Computed values

A Zn_{Mo} center in hexagonal molybdenum ditelluride was studied in DD-RSH-CAM (remark: this charge state isn't settled), where its shortest Zn–Te bond length, q = -2 equals 2.67 Å, its Zn displacement from the ideal lattice site, charge state -2 equals 0.96 Å, its shortest Zn–Te bond length, q = -3 equals 2.75 Å and its Zn displacement from the ideal lattice site, charge state -3 equals 0.12 Å.

Within DD-RSH-CAM, a Zn_{Bi} center in BiSbTe3 in P2/m (ordered phase of the alloy) is found to have a shortest Zn–Te bond length, q = -1 of 2.64 Å and a Zn displacement from the ideal lattice site, charge state -1 of 1.00 Å.